{"compound": "HfGa2 on ZnO(0001)", "method": "r2SCAN with HSE06 band edges", "remark": "this method failed its lab check", "Ec − EF at the interface [eV]": -1.27, "EF − Ev at the interface [eV]": 3.77}
{"compound": "Fm-3m LaS(100) on F-43m CdS(100)", "method": "r2SCAN+rVV10 with HSE06 band edges", "remark": "this method failed a lab check: a barrier's change between two metals on one substrate", "Ec − EF at the interface [eV]": 0.77, "EF − Ev at the interface [eV]": 1.34}
{"compound": "In0.9375Ga0.0625P/In0.6875Ga0.3125As0.5625P0.4375 on InP(001)", "method": "HSE06 with spin–orbit coupling", "electron barrier from In0.9375Ga0.0625P into In0.6875Ga0.3125As0.5625P0.4375 [eV]": -0.202, "hole barrier from In0.9375Ga0.0625P into In0.6875Ga0.3125As0.5625P0.4375 [eV]": -0.278, "calculated band gap of In0.9375Ga0.0625P [eV]": 1.365, "calculated band gap of In0.6875Ga0.3125As0.5625P0.4375 [eV]": 0.884}
{"compound": "cubic PbSe(111)/tetragonal TeO2(110)", "method": "r2SCAN+rVV10 with HSE06 band edges", "hole barrier from PbSe into TeO2 [eV]": 2.25}
{"compound": "P63/mmc Ti2AlN(0001) on Pm-3m CsAu(110)", "method": "r2SCAN+rVV10", "remark": "this method failed a lab check: work of separation", "separation work [J m-2]": 1.55}
{"compound": "tetragonal AlInP2(100) [zincblende (110)] covered by monoclinic MoO2(10-1)", "method": "r2SCAN+rVV10", "remark": "this method failed a lab check: work of separation", "separation work [J m-2]": 1.35}
{"compound": "orthorhombic AlGaN2(100) [wurtzite (11-20)] covered by cubic NiSi2(110)", "method": "r2SCAN+rVV10", "shortest nearest-neighbor distance across the interface [Å]": 1.81, "interface dipole [eV]": 0.70}
{"compound": "rhombohedral LaAlO3(0001) covered by hexagonal Ti3AlC2(0001)", "method": "r2SCAN+rVV10", "remark": "this method failed a lab check: work of separation", "separation work [J m-2]": 1.91}
{"compound": "cubic AlSb(111)B covered by orthorhombic Cu3Al(100)", "method": "r2SCAN+rVV10", "remark": "this method failed a lab check: work of separation", "separation work [J m-2]": 1.51}
{"compound": "tetragonal PtS(101) covered by cubic HoHg(110)", "method": "r2SCAN+rVV10", "shortest nearest-neighbor distance across the interface [Å]": 2.58, "interface dipole [eV]": -1.15}
{"compound": "I4/mmm TiH2(112) on Pnma GeSe(100)", "method": "r2SCAN+rVV10", "shortest nearest-neighbor distance across the interface [Å]": 2.13, "interface dipole [eV]": -0.48}
{"compound": "InTaO4(010) (wolframite type)–Pt(111) interface", "method": "r2SCAN+rVV10 with HSE06 band edges", "Ec − EF at the interface [eV]": 2.26}
{"compound": "Mo0.5W0.5Te2 on MoTeS", "method": "r2SCAN+rVV10", "binding energy per unit area [meV/Å²]": 18.03, "van der Waals gap [Å]": 3.564, "interface dipole [eV]": -0.22}
{"compound": "crystalline Ta3Al on amorphous ZrO2 with 7 O/nm² between them", "method": "DFT (r2SCAN)", "remark": "a learned potential made the glass", "work function of the separated electrode [eV]": 4.921, "rigid work of separation [J m-2]": 3.304}
{"compound": "orthorhombic Gd3GaO6(110)/orthorhombic Ba2PdF6(111)", "method": "r2SCAN+rVV10 with HSE06 band edges", "remark": "4f levels left out", "hole barrier from Gd3GaO6 into Ba2PdF6 [eV]": 0.46, "electron barrier from Ba2PdF6 into Gd3GaO6 [eV]": 1.76}
{"compound": "cubic TaN(100) contact on tetragonal BaSe3(100)", "method": "r2SCAN+rVV10 with HSE06 band edges", "remark": "this method failed a lab check: a barrier's change between two metals on one substrate", "Ec − EF at the interface [eV]": 0.79, "EF − Ev at the interface [eV]": 1.06}